DFT results

Experimentally, AcBr3 (P63/m) has a density of 5.85 g/cm³ (298 K).
Task: estimate the r2SCAN+rVV10 result for AcBr3 [P6_3/m].
Answer: volumetric mass density 5.82 g cm⁻³, decomposition energy (negative if stable) -432 meV per atom and crystal binding energy relative to isolated atoms 4.46 eV/atom

Q: What does r2SCAN+D4 give for BiSb [R3m]?
A: The calculated band gap is 0.00 eV.